Crystal & Case & Method & Remark & Result \\
\hline
atomic C adsorbed on Ru(0001) precovered with 3.9 CO per nm² & 1.02 nm² cell & optB88-vdW//rev-vdW-DF2 & the same calculation in rev-vdW-DF2 missed its lab check on clean surfaces & ΔE$_{f}$ [CH$_{4}$(g)/H$_{2}$(g) reference] 1.30 eV; ΔE$_{ads}$ relative to the clean surface (positive = weaker adsorption) 0.14 eV \\
Mo(CH$_{3}$C(CH$_{2}$)(CH$_{3}$)N)* on Mo(321) & - & RPBE//rev-vdW-DF2 & the same calculation in rev-vdW-DF2 missed its lab check & E$_{f}$ (vs. Mo(s), CH$_{4}$(g), NH$_{3}$(g), H$_{2}$(g)) 3.70 eV \\
Al(N(CH3)2)(CH3) adsorbed on Al-terminated γ-TiAl(110) & - & r²SCAN+rVV10//rev-vdW-DF2 & the same calculation in rev-vdW-DF2 missed its lab check; the slab's lower magnetic state isn't used & E$_{f}$ (vs. Al(s), CH$_{4}$(g), NH$_{3}$(g), H$_{2}$(g)) 0.59 eV \\
Al(CH3CH(CH2)CH3)(CH3O) adsorbed on Al-terminated Al3Ta(110) & - & r²SCAN+rVV10//rev-vdW-DF2 & the same calculation in rev-vdW-DF2 missed its lab check & E$_{f}$ (vs. Al(s), CH$_{4}$(g), H$_{2}$O(g), H$_{2}$(g)) 1.62 eV \\
CHNH adsorbate on the Ni/Si-terminated NiSi(111) facet & - & RPBE//rev-vdW-DF2 & the same calculation in rev-vdW-DF2 missed its lab check & ΔE$_{form}$ with CH$_{4}$, NH$_{3}$ and H$_{2}$ gases as the energy reference 1.54 eV \\
TiCpCl adsorbed on Si-terminated TiSi(210) (axes b < c < a) & - & optB88-vdW//rev-vdW-DF2 & the same calculation in rev-vdW-DF2 missed its lab check & E$_{f}$ (vs. Ti(s), CH$_{4}$(g), HCl(g), H$_{2}$(g)) 1.68 eV \\
NH$_{2}$ adsorbate on Ir(111) precovered with acetylacetonate (acac) at an areal density of 3.1 nm⁻² & 1.61 nm² cell, acac: acetylacetonate & optB88-vdW//rev-vdW-DF2 & the same calculation in rev-vdW-DF2 missed its lab check on clean surfaces; the layer rearranges into a lower form than its reference; the layer has a lower arrangement that the search missed; the search may have missed a lower arrangement of the layer & ΔE$_{f}$ [NH$_{3}$(g)/H$_{2}$(g) reference] 0.23 eV \\
a-In-Ga-Zn-O (In:Ga:Zn = 4:1:1) containing an O_i defect & at a site where it rests at charge 0 as a peroxide ion, with O bonded to In at 2.32 Å, In at 2.35 Å, Zn at 2.49 Å, and O bonded to In at 2.24 Å, In at 2.27 Å, In at 2.62 Å, Fermi level at the conduction band minimum, against ½O2 & DFT (r2SCAN) & a learned potential made the glass; not checked against measurements, and a related check on crystals missed; a single hole may be bound too weakly; one site in one model; includes a lasting rearrangement of the glass & formation energy in charge state -1 0.14 eV \\